ordered Mg0.75Cd0.25IrRhAl (space group P-43m) by LAK (remark: doubtful) -> density of states within about 0.4 eV of the Fermi level 0.294 states/eV per atom
PdAu3In3Sn3 (space group P3m1) by DFT-PBEsol (remark: doubtful) -> density of states within about 0.4 eV of the Fermi level 0.327 states/eV per atom
PaRu2In (space group I4/mmm), at a (001) biaxial strain of -0.8% by revTPSS (remark: doubtful: the average over energy may be far from the value at the Fermi level itself, and can even change the other way) -> density of states within about 0.4 eV of the Fermi level 0.886 states/eV per atom
Ti2NbAl9 (space group Immm), neutral nitrogen interstitial (N_{i}), periodic cell with 36 atoms by hybrid DFT (HSE06) -> density of states within about 0.4 eV of the Fermi level 0.240 states/eV per atom
Sc5Si2Te (space group Fmmm), iodine-on-tellurium substitution (ITe), 1 out of 4 by hybrid DFT (HSE06) -> density of states within about 0.4 eV of the Fermi level 0.872 states/eV per atom
La2NiCuSi4 (space group Amm2), neutral copper-on-silicon antisite (CuSi) (site 1 of 4), periodic cell with 32 atoms by hybrid DFT (HSE06) -> density of states within about 0.4 eV of the Fermi level 0.282 states/eV per atom
MgLa2Ge2 (space group P4/mbm) by DFT (LDA) -> density of states within about 0.4 eV of the Fermi level 0.399 states/eV per atom
TiTa5W6 (space group Immm) by HISS -> density of states within about 0.4 eV of the Fermi level 0.742 states/eV per atom
W2Rh3Co3 (space group P-6m2) by BEEF-vdW -> density of states within about 0.4 eV of the Fermi level 0.726 states/eV per atom, spin polarisation near the Fermi level -8.19 %, largest spin moment on one atom 0.642 μB
Sc3Pd12Sb (space group P4/mmm), neutral scandium-site vacancy (VSc) (site 1 of 2), periodic cell with 32 atoms by DFT-PBEsol -> density of states within about 0.4 eV of the Fermi level 0.664 states/eV per atom
VW2Si6 (space group C222) by mBEEF -> density of states within about 0.4 eV of the Fermi level 0.274 states/eV per atom
Ti3VC3 (space group Cmcm), neutral titanium interstitial (Ti_{i}), periodic cell with 28 atoms by optB88-vdW (remark: doubtful: the average over energy may be far from the value at the Fermi level itself, and can even change the other way) -> density of states within about 0.4 eV of the Fermi level 0.473 states/eV per atom
Cu2CoTi3S8 (space group R-3m) by DFT (r2SCAN) -> density of states within about 0.4 eV of the Fermi level 0.350 states/eV per atom, spin polarisation near the Fermi level 44.46 %, largest spin moment on one atom 0.702 μB
NaBa2Ta3O9 (space group P-3m1) by rMGGAC -> density of states within about 0.4 eV of the Fermi level 0.196 states/eV per atom
NbRh (space group Pmma), Fe substituting for Rh (site 1 of 2), 1 in 12 by hybrid DFT (HSE06) -> density of states within about 0.4 eV of the Fermi level 0.713 states/eV per atom
MgNi5AsP (space group C2/c) by vdW-DF3-opt1 -> density of states within about 0.4 eV of the Fermi level 0.595 states/eV per atom
ordered Sn0.5Si1.5GeC (space group Pm) by hybrid DFT (HSE06) -> density of states within about 0.4 eV of the Fermi level 0.040 states/eV per atom
Ta2NbWS8 (space group Pmm2), bromine-on-sulfur substitution (BrS) (site 4 of 4), 1 out of 32 by rVV10 -> density of states within about 0.4 eV of the Fermi level 0.526 states/eV per atom
Ca2Pd3Sb4 (space group I4/mmm) by DFT-PBEsol -> density of states within about 0.4 eV of the Fermi level 0.408 states/eV per atom
Ca2CuGa3Al4 (space group P-4m2), neutral gallium-on-aluminum antisite (GaAl) (site 1 of 3), periodic cell with 30 atoms by HISS -> density of states within about 0.4 eV of the Fermi level 0.206 states/eV per atom
ZrPdSb (space group Pnma) by DFT (r2SCAN) -> density of states within about 0.4 eV of the Fermi level 0.469 states/eV per atom
ordered Si0.5Sn0.5 (space group I-4m2), germanium-on-tin substitution (GeSn) (next to 4 Sn), doped with 10% germanium by DFT-PBEsol -> density of states within about 0.4 eV of the Fermi level 0.087 states/eV per atom
FeNb2Te3S3 (space group Cm) by rVV10 -> density of states within about 0.4 eV of the Fermi level 0.519 states/eV per atom, spin polarisation near the Fermi level -39.85 %, largest spin moment on one atom 2.196 μB
NbCo4Al5 (space group P4/mmm) by AM05 -> density of states within about 0.4 eV of the Fermi level 0.527 states/eV per atom